Crystal, Space group, System, Method, Remark, Result
NbSi4C5, Cm, "P substituting for C (next to 4 Si), 1 in 25", DFT (r2SCAN), -, mean density of states in a window of roughly ±0.4 eV centred on E_F 0.213 states/eV per atom
NiFe7N2, P4/mmm, -, DFT-PBE, -, mean density of states in a window of roughly ±0.4 eV centred on E_F 0.986 states/eV per atom; degree of spin polarisation around E_F -48.36 %; largest local magnetic moment (spin contribution) 2.964 μ_B
delta-NbN, -, -, DFT (LDA), -, mean density of states in a window of roughly ±0.4 eV centred on E_F 0.544 states/eV per atom
Mg2Sn2As3, "R3m, rhombohedral", "neutral point defect Vac(Mg) (3-fold site), cell size N_atoms = 28", DFT-PBE, -, mean density of states in a window of roughly ±0.4 eV centred on E_F 0.366 states/eV per atom
LiC6, "P6/mmm, hexagonal", "neutral point defect O(i), cell size N_atoms = 42", DFT (r2SCAN), doubtful, mean density of states in a window of roughly ±0.4 eV centred on E_F 0.137 states/eV per atom
YNi2B2C, "I4/mmm, tetragonal", "point defect Cu(Ni), 25% Cu substitution", DFT (LDA), -, mean density of states in a window of roughly ±0.4 eV centred on E_F 0.447 states/eV per atom
VPBr, P63mc, "Cl substituting for Br, 1 in 8", PBE+D3(BJ), doubtful, mean density of states in a window of roughly ±0.4 eV centred on E_F 0.656 states/eV per atom; degree of spin polarisation around E_F -6.89 %
SnGeSi, P3m1, "neutral Ge vacancy (next to 3 Si and 1 Sn), 24-atom cell", DFT (r2SCAN), -, mean density of states in a window of roughly ±0.4 eV centred on E_F 0.261 states/eV per atom